Crystal, Symmetry, Case, Theory, Result
TiSn₃S₈, "R3̄m, no. 166", +2.25% biaxial strain in the (0001) plane, SevenNet-l3i5 (machine-learned potential), E(ε) − E(0) 5.509 meV per atom; direction-averaged in-plane stress σip (positive for tension) 1.583 GPa
In3Ga2P2As3, R3m, "+1% biaxial strain in the (0001) plane, other dimensions held", PBEsol, E(ε) − E(0) 2.324 meV per atom; direction-averaged in-plane stress σip (positive for tension) 1.456 GPa
Nb₅N₆, "P6₃/mcm, no. 193", +2.4% uniaxial strain along [11-20], PET-OMAD-S (machine-learned potential), E(ε) − E(0) 6.808 meV per atom; uniaxial normal stress (compression negative) 8.370 GPa
anatase-type SnO2, I41/amd, -3% biaxial strain in the (100) plane, PET-OMAD-S (machine-learned potential), E(ε) − E(0) 25.43 meV per atom; direction-averaged in-plane stress σip (positive for tension) -10.43 GPa